Calculated properties

Task: estimate the r2SCAN+rVV10 result for the etch step (*Si)2(*SiBr)SiBr + H2O(g) → (*Si)2(*SiBr)Si(OH) + HBr(g) (H2O replacing Br) on Si(100)-(2×1):Br with one Br per dimer atom (supercell cross-section 1.18 nm²).
Answer: length of the new silicon–oxygen bond in the reaction product 1.64 Å

Task: estimate the r2SCAN+rVV10 result for the reaction O-SiMe2Cl* + H2O → O-SiMe2(OH)* + HCl (co-reactant's ligand exchange; following O-H* + SiMe2Cl2 → O-SiMe2Cl* + HCl; the grafted Si is bonded to one O of the surface) on (101)-oriented alpha-cristobalite SiO₂ with a silanol number of 4.9 OH/nm2 (all single silanols) (slab area 1.63 nm² per cell).
Answer: length of the new silicon–oxygen bond in the reaction product 1.65 Å and length of the new hydrogen–oxygen bond in the reaction product 0.98 Å

Q: What does r2SCAN+rVV10 give for the etch step (*N)(*O)2SiF + H2O(g) → (*O)2SiF(OH) + *NH (H2O breaking the Si-N back bond) on non-crystalline Si₂N₂O with functional groups at areal densities of 1.7 nm⁻² (NH₂), 3.4 nm⁻² (OH) and 3.4 nm⁻² (NH) (initial d(Si–F) = 1.59 Å, d(Si–O) = 1.62 and 1.62 Å, d(Si–N) = 1.70 Å at the reacting Si, cleaved bond 1.70 Å, cell area 1.18 nm²) (remark: its edge-sharing tetrahedra may be unusually reactive; one patch of a glass that a learned potential made; one site of one small amorphous model; the path runs on past a lower adduct; the surface is metastable, as it has a lower form)?
A: The length of the new silicon–oxygen bond in the reaction product is 1.63 Å and the length of the new nitrogen–hydrogen bond in the reaction product is 1.01 Å.

Q: What does r2SCAN+rVV10 give for the reaction O-SiMe2(NMe2)* + H2O → O-SiMe2(OH)* + HNMe2 (co-reactant's ligand exchange; following O-H* + SiMe2(NMe2)2 → O-SiMe2(NMe2)* + HNMe2; the grafted Si is bonded to one O of the surface) on amorphous InGaZnO₄ with 6.9 × 10¹⁴ OH groups/cm² (slab area 1.16 nm² per cell) (remark: one patch of a glass that a learned potential made)?
A: The length of the new silicon–oxygen bond in the reaction product is 1.68 Å and the length of the new hydrogen–oxygen bond in the reaction product is 0.98 Å.